Within PBEsol on r²SCAN+rVV10 geometries, an antipolar o-HfO2 (100) film (Pbca, freestanding, 4 cation layers thick) (pristine surface, indexed using lattice parameters 10.0, 5.2 and 5.0 Å) (remark: not checked against measurements) is found to have an energy of the crystal that it was cut from relative to the bulk monoclinic (P21/c) phase of 42.3 meV per cation.
Within HSE06 on r²SCAN+rVV10 geometries, an unsupported 3-cation-layer Hf0.5Zr0.5O2 (101) slab cleaved from the centrosymmetric orthorhombic Pbcn phase (indexing cell: 4.9 × 5.7 × 5.2 Å, cation order: alternating Hf/Zr planes, adsorbates: none) (remark: not checked against measurements) is found to have an energy of the crystal that it was cut from relative to the bulk monoclinic (P21/c) phase of 84.1 meV per cation.